Formula	Space group	Method	Volume-specific absorption cross-section σ_abs/V of a small sphere in H₂O (400–700 nm) [μm²/μm³]	Volume-specific absorption cross-section σ_abs/V of a small sphere in H₂O (700–1350 nm) [μm²/μm³]
CsCl-type LaZn	Pm-3m	r2SCAN	20	4.9
monoclinic Mg₈AgSn₂	C2/m	r2SCAN	9.0	3.4